formula  space group  case  functional  remark  ionization potential [eV]  expt.
orthorhombic tridymite (silicon(IV) oxide)  C2221, orthorhombic  (110) surface, slab thickness = 8.7 Å  DFT-LDA  -  8.35  SiO2 (amorphous): ionisation energy 9.4 eV
BiSbBr6  C2  sheet, 2 layers  r2SCAN+D3(BJ)  -  6.91  -
CaBiS2F  P4/nmm  sheet, 2 layers  PBE+D3(BJ)  -  4.94  -
Sn2GeSeTe2  P3m1  (11-20) surface, 8.5 Å film  HSE06@PBE  -  4.73  -
(010)-oriented GeSiO4 surface  Pc, monoclinic  slab thickness = 21.4 Å  HSE06@PBE  -  9.45  -
(110)-oriented chalcopyrite cadmium tin diarsenide surface  -  slab thickness = 8.6 Å  HSE06 hybrid DFT  -  5.30  -
(11-20)-oriented HfSiC2 surface  P3m1, trigonal  slab thickness = 5.0 Å  DFT (PBEsol)  -  3.73  -
(100)-oriented ferroelectric orthorhombic hafnium(IV) oxide surface  -  slab thickness = 7.8 Å  r2SCAN meta-GGA  -  7.46  -
(100)-oriented InAlO3 surface  C2/m, monoclinic  slab thickness = 6.3 Å  DFT (PBE)  -  6.73  -
(10-10)-oriented 2H-carborundum surface  -  film thickness: 8.0 Å, termination: H  DFT (PBE)  -  4.98  -
(010)-oriented Ga3NPAs surface  Cm, monoclinic  slab thickness = 5.5 Å  r2SCAN+D3(BJ)  -  5.49  -
(100)-oriented CdZn4SSe4 surface  Imm2, orthorhombic  slab thickness = 6.1 Å  PBE+D3  -  5.82  -
SnSb2Te4  R-3m, rhombohedral  two-dimensional (2D) nanosheet, number of layers: 2  HSE06 hybrid DFT  -  4.86  -
(001)-oriented alpha-magnesium dihydride surface  P42/mnm, tetragonal  slab thickness = 9.0 Å  r2SCAN meta-GGA  -  5.76  -
wurtzite ZnSe  P63mc  (11-20) surface, 4.0 Å film  r2SCAN meta-GGA  -  6.27  ZnSe (phase not stated): ionisation energy 6.82 eV (photothreshold)
NiIBr  -  two-dimensional (2D) nanosheet  DFT (PBE)  doubtful  5.00  -